Simulation summary

DD-RSH-CAM run on ordered AlSb0.75As0.25 (P-43m), F substituting for As, ordered alloy finished: distance from the F atom to its nearest neighbour, Al (charge +2) = 1.89 Å, displacement of the F atom from the lattice site (charge +2) = 1.11 Å, distance from the F atom to its nearest neighbour, Al (charge 0) = 1.88 Å, displacement of the F atom from the lattice site (charge 0) = 1.38 Å, distance from the F atom to its nearest neighbour, Al (charge -2) = 1.76 Å, displacement of the F atom from the lattice site (charge -2) = 1.32 Å